Simulation summary

## molybdenum phosphide (11-20) surface (space group P-6m2), d<sub>slab</sub> = 9.7 Å
DFT-LDA results
remark: doubtful: it includes the strain energy of another functional's geometry
E<sub>surf</sub>: 2.83 J m⁻²

## InAl<sub>5</sub> (0 1 0) surface (space group C2/m), d<sub>slab</sub> = 18.2 Å
GGA-PBE results
average nearest-neighbor distance ⟨d<sub>NN</sub>⟩: 2.867 angstrom
height difference between the highest and lowest nuclei in the film: 16.13 angstrom
shortest interatomic distance: 2.840 angstrom

## LiAlPI (11-20) surface (space group R3m), d<sub>slab</sub> = 6.3 Å
r²SCAN+D3(BJ) results
remark: doubtful: the cells may differ in a second way, such as a distortion that only some of them made, so their differences needn't come from the stated change
theoretical bandgap: 1.71 eV

## ordered Sn<sub>0.5</sub>Ge<sub>0.5</sub>O<sub>2</sub> (1 1 0) surface (space group I4<sub>1</sub>md), d<sub>slab</sub> = 7.0 Å
HSE06@PBE results
theoretical smallest direct gap: 3.246 eV

## BST50 (space group Fm-3m)
GGA-PBE results
mean atomic volume: 12.8 Å³ per atom

## ordered Hf<sub>0.5</sub>Ti<sub>0.5</sub>O<sub>2</sub> (space group Cm), Nb<sub>Ti</sub> center (6-fold site), with 25% niobium
PBEsol+U results
M<sub>tot</sub> per cell: 1 μB
largest single-site spin moment (m<sub>max</sub>): 0.430 μB

## BaSr<sub>3</sub>H<sub>6</sub>N<sub>2</sub>Se<sub>12</sub> (space group P-6)
GGA-PBE results
E<sub>f</sub>: -0.46 eV per atom

## FeCoB (space group Fmmm)
MACE-MPA-0 (machine-learned potential) results
mean atomic volume: 8.9 Å³ per atom

## Fe2AsI (space group P-6m2), (11-20) surface, 7.5 Å film
GGA-PBEsol results
average nearest-neighbor distance ⟨d<sub>NN</sub>⟩: 2.407 angstrom
height difference between the highest and lowest nuclei in the film: 6.711 angstrom
shortest interatomic distance: 2.287 angstrom

## Mo3SnTe8 (space group Pm)
MACE-MPA-0 (machine-learned potential) results
remark: doubtful: it includes the strain energy of another functional's geometry
E<sub>f</sub>: -0.13 eV per atom

## Li2PdO2 (space group Immm), (010) surface, 7.6 Å film
HSE06@PBE results
theoretical bandgap: 2.90 eV

## ordered GeS<sub>0.5</sub>Se<sub>0.5</sub> (space group Pmc2<sub>1</sub>)
rev-vdW-DF2 results
mean atomic volume: 22.2 Å³ per atom

## Mg<sub>2</sub>CdO<sub>3</sub> (0 1 0) surface (space group Immm), d<sub>slab</sub> = 9.0 Å
GGA-PBE results
average nearest-neighbor distance ⟨d<sub>NN</sub>⟩: 2.159 angstrom
height difference between the highest and lowest nuclei in the film: 7.003 angstrom
shortest interatomic distance: 2.099 angstrom

## AlB2N3 (space group Imm2), (100) surface, 4.1 Å film
DFT-LDA results
valence band maximum below the vacuum level: 5.79 eV

## NbWO<sub>4</sub> (space group P-6m2), neutral Vac<sub>Nb</sub> center, 24 atoms per supercell, pure elements as reference
BLYP results
remark: doubtful: it includes the strain energy of another functional's geometry
formation energy: 2.02 eV

## zirconium pentatelluride, neutral Vac<sub>Zr</sub> center in a sheet, 36 atoms/cell
GGA-PBE results
E<sub>vac</sub> − E<sub>F</sub>: 4.89 eV

## ScTaB<sub>4</sub> (space group Pmmm), neutral Vac<sub>Ta</sub> center, 24 atoms per supercell, pure elements as reference
GGA-PBEsol results
formation energy: 5.27 eV

## Ti2Ru3Al3 (space group P-4m2)
GGA-PBE results
density of states N(E) averaged over approximately E<sub>F</sub> ± 0.4 eV: 0.611 states/eV per atom

## TiWCN (space group P3m1), Zr<sub>Ti</sub> center, with 11.1% zirconium
DFT-LDA results
density of states N(E) averaged over approximately E<sub>F</sub> ± 0.4 eV: 0.476 states/eV per atom
largest single-site spin moment (m<sub>max</sub>): 0.003 μB

## nickel monoaluminide (10-10) surface (space group R-3m), d<sub>slab</sub> = 7.1 Å
GGA-PBE results
average nearest-neighbor distance ⟨d<sub>NN</sub>⟩: 2.384 angstrom
height difference between the highest and lowest nuclei in the film: 5.433 angstrom
shortest interatomic distance: 2.346 angstrom

## CoPd (space group P-6m2)
GGA-PBEsol results
a: 2.657 angstrom
unit-cell parameter c: 4.196 angstrom
density: 10.70 g cm⁻³
average nearest-neighbor distance ⟨d<sub>NN</sub>⟩: 2.599 angstrom
shortest interatomic distance: 2.599 angstrom

## Cr (space group Im-3m), Mo substituting for Cr, 1 in 32
GGA-PBE results
remark: doubtful
substitution energy: 0.41 eV

## AsBrZn2(11-20) surface (space group R3m), film thickness 6.1 Å
DFT-LDA results
valence band maximum below the vacuum level: 5.59 eV

## beta-tungsten monoboride (0 0 1) surface, d<sub>slab</sub> = 6.2 Å
GGA-PBE results
theoretical bandgap: 0.00 eV
measured: bulk WB (β, orthorhombic Bf CrB-type, Cmcm): band gap 0 eV (metallic, no gap)